Computed values

Calculations on the Pt<sub>i</sub> defect in Si (elemental silicon) (charge +1, spin 1/2, about C2h symmetry, nucleus: Si with 4 Si at 2.34 to 2.36 Å, 2.34 Å from the atom with the most spin, mean of 2 alike) with HSE (remark: probably depends on the cell's size) yield a spin-up minus spin-down electron count in the atom's Voronoi cell of 0.005 electrons, a p-orbital spin population in the atom's PAW sphere of 0.001 electrons and a d-orbital spin population in the atom's PAW sphere of 0.001 electrons.
With r2SCAN on HSE06 geometries, we obtain for a B<sub>Si</sub>-C<sub>i</sub> pair in 4H-carborundum (4H polytype, charge 0, spin 1/2, on the hexagonal site of Si, about Cs symmetry, nucleus: C with 4 Si at 1.87 to 1.89 Å, 4.29 Å from the atom with the most spin, mean of 2 alike) a spin-up minus spin-down electron count in the atom's Voronoi cell of 0.012 electrons.
Calculations on Cu on In's site in bixbyite In2O3 (Ia-3) (charge 0, spin 1, on the In site with 6 O at a mean 2.18 Å, about S6 symmetry, nucleus: In with 6 O at 2.14 to 2.23 Å, 6.36 Å from the atom with the most spin, mean of 6 alike) with PBEsol on HSE06 geometries yield a spin-up minus spin-down electron count in the atom's Voronoi cell of 0.000 electrons.
With r2SCAN on HSE06 geometries, we obtain for the Cu<sub>Si</sub> defect in zinc-blende Si<sub>0.5</sub>Ge<sub>0.5</sub> (F-43m, no. 216) (an ordered alloy, charge -2, spin 1/2, about Cs symmetry, nucleus: Si with 4 Ge at 2.40 to 2.41 Å, 6.12 Å from the atom with the most spin, mean of 2 alike) a spin-up minus spin-down electron count in the atom's Voronoi cell of 0.013 electrons.